baddeleyite (ZrO2), Re_Zr center, net spin moment: 0 μB for charge -3, 1 μB for charge -4, metastable defect configuration for charge -3 | DFT (r2SCAN) (remark: one charge is never the lowest (negative U); a lower electronic state was found; such energies were too low in their lab check) | vertical photoionization energy (electron release from charge -4) 1.73 eV
monoclinic HfO2 (P21/c), interstitial H next to interstitial N, net spin 0 μB at charge +2 and 1 μB at charge +1, in a metastable form at charge +1 | DD-r2SCAN (remark: one charge is never the lowest (negative U); such values missed their lab check) | vertical photoionization energy (electron release from charge +1) 2.26 eV
InGaZnO4 (P2/m), Ir_Ga center, ordered-cation model, N↑ − N↓ equivalent to 1 μB at q = +1 and 2 μB at q = 0 | hybrid DFT (HSE06) (remark: such energies were too low in their lab check) | vertical photoionization energy (electron release from charge 0) 1.97 eV | vertical emission energy if radiative (hole capture at charge 0) 1.05 eV
HfZrO4 (Pc), W_Hf center, spin magnetic moments of 2 and 3 μB in charge states 0 and -1, respectively | DD-r2SCAN (remark: such values missed their lab check) | vertical photoionization energy (electron release from charge -1) 2.69 eV
α-quartz SiO2, N_i center, net spin moment: 1 μB for charge -2, 0 μB for charge -3, metastable defect configuration for charge -3 | HISS (remark: one charge is never the lowest (negative U); an unsure charge correction; such values missed their lab check) | vertical photoionization energy (electron release from charge -3) 3.69 eV | vertical emission energy if radiative (hole capture at charge -3) 5.29 eV
β-Ga2O3 (C2/m), As on O's site, on the O site with 3 Ga neighbours at a mean 1.87 Å, net spin 1 μB at charge +2 and 0 μB at charge +1, in a metastable form at charge +2 | DFT (r2SCAN) (remark: one charge is never the lowest (negative U); the host also self-traps holes; such energies were too low in their lab check) | vertical photoionization energy (hole release from charge +2) 1.54 eV
GaN, V_N center, spin magnetic moments of 0 and 1 μB in charge states +1 and 0, respectively | HISS (remark: such values missed their lab check) | vertical photoionization energy (electron release from charge 0) 1.32 eV | vertical emission energy if radiative (hole capture at charge 0) 2.74 eV
β-Si3N4 (P63/m), vanadium substitutional on Si, spin magnetic moments of 2 and 3 μB in charge states -1 and -2, respectively | hybrid DFT (HSE06) (remark: such energies were too low in their lab check) | vertical photoionization energy (electron release from charge -2) 1.41 eV | vertical emission energy if radiative (hole capture at charge -2) 4.35 eV | vertical photoionization energy (hole release from charge -1) 5.76 eV